## thermal (plasma-free) ALD of Mo on Mo(321), MoCl$_{5}$ + N$_{2}$H$_{4}$ chemistry, doses: 10 Pa for 2 s then 100 Pa for 10 s, with 5 s purges
a mean-field microkinetic model on r2SCAN+rVV10//rev-vdW-DF2 (worse than guessing on published processes) results
remark: this model missed its lab check; every site acts as a step edge in the model; saturation is unsure, as dense layers rebuild the surface; no growth of Mo; that may be false, as this functional puts deposition too far uphill
net GPC (Mo, 400 °C): -0.053 atoms/nm²

## amorphous InZnO_x (In/Zn = 1/1), In atom (bonded to 5 O at 2.09 to 2.22 Å), defect-free, quenched sample 1
HSE06 on r2SCAN geometries results
remark: such values missed their lab check, which had only other elements; a learned potential made the glass; the sign means little, as η is near 1
¹¹⁵In quadrupolar coupling constant C_Q: -188 MHz

## reaction CF$_{3}$SH(g) + e⁻ → CF$_{3}$S(g) + H⁻(g), parent molecule: trifluoromethanethiol
ωB97M-V//ωB97X-D3(BJ) results
remark: not checked against measurements
thermochemical reaction threshold ΔE(0 K): 3.10 eV

## a 3-atom Cu cluster on bare α-MoO3(010), lowest flat-lying form
r2SCAN+rVV10 results
remark: may include a change of the surface itself
shortest Cu-Cu distance in the cluster: 2.66 angstrom
minimum distance to surface O atoms: 1.82 angstrom
Bader charge transfer from the cluster to the support (positive when the cluster loses electrons): 2.19 e
total Hirshfeld spin moment of the cluster: 0.0 Bohr magnetons
adhesion energy from a single-point free-cluster reference at the supported geometry (positive if bound): 6.34 eV

## low-density amorphous InGaZnO$_{4}$ (4.75 g/cm³), O atom (bonded to 1 In, 1 Ga and 1 Zn; 2.61 Å from the defect) at an O vacancy holding one H (charge -1; as H on metal; the missing O was bonded to 2 In and 1 Ga; nearest metals Ga at 1.9 Å, In at 2.0 Å, In at 2.2 Å, Zn at 3.3 Å and Zn at 3.4 Å)
HSE06 on r2SCAN geometries results
remark: such values missed their lab check; a learned potential made the glass; the structure isn't a minimum in HSE06; metals trap two of the electrons, and in HSE06 such forms are almost never as stable as charge +1
¹⁷O NMR quadrupolar coupling parameter C_Q: 5.27 MHz

## two-atom system of uncharged Mg and Pd in free space, lowest electronic state found, relative to the separate atoms
scalar-relativistic MP2 results
remark: not checked against measurements
V(r = 2 Å): -0.910 eV
V(r = 2.2 Å): -1.426 eV

## two-atom system of uncharged Al and K in free space, lowest electronic state found, relative to the separate atoms
scalar-relativistic Hartree-Fock results
remark: not checked against measurements
V(r = 1.5 Å): 13.97 eV
V(r = 1.6 Å): 10.31 eV
V(r = 1.8 Å): 5.924 eV
V(r = 2 Å): 3.513 eV
V(r = 2.2 Å): 2.056 eV
V(r = 2.4 Å): 1.157 eV

## tetragonal TiBaO$_{3}$ (P4mm), H substituting for O (H$_{\mathrm{O}}$), on the 1b site with 2 Ti neighbours at a mean 2.05 Å
DD-RSH-CAM results
remark: the perfect host is probably unstable at 0 K
nearest-neighbour H–Ti distance, charge state +1: 2.05 angstrom
H dopant offset from the lattice site at q = +1: 0.05 angstrom
nearest-neighbour H–Ti distance, charge state 0: 2.05 angstrom
H dopant offset from the lattice site at q = 0: 0.06 angstrom

## the reaction SiF2I* → SiF2* + I* on Ni/Si-terminated NiSi(010) (axes b < a < c)
RPBE//rev-vdW-DF2 results
remark: not checked against measurements
ΔE of reaction with adsorbates at infinite separation: -0.51 eV

## gas-phase dissociation GeMe3(OtBu)⁺ → GeMe2(OtBu)⁺ + CH3
ωB97M-V//ωB97X-D3(BJ) results
remark: not checked against measurements
dissociation energy D_0: 0.90 eV

## amorphous Al$_{2}$O$_{3}$ surface with an OH density of 7.2 nm⁻², reaction [C5H7O2]* + MoOCl4 → Cl* + [C5H7O2]MoOCl3* at a full inhibitor layer of acetylacetone (enol) (bound by Hacac + OH* → C5H7O2* + H2O; 3.6 per nm²), 1.11 nm² cell
r2SCAN+rVV10 results
remark: not checked against measurements; a higher saddle may lie on the way; an unconfirmed saddle; one patch of a glass that a learned potential made; the slab has a lower form
saddle-point energy relative to the isolated reactants: 2.19 eV

## Al,F-codoped polar orthorhombic ZrO$_{2}$ (Pca2₁) with Al on 6.25% of cation sites and F on 3.12% of anion sites, stress-free, one quasi-random Zr30Al2O62F2 cell
r2SCAN+rVV10 results
CN_eff(F): 2.1
average bond distance of F to its bonded neighbors: 2.106 angstrom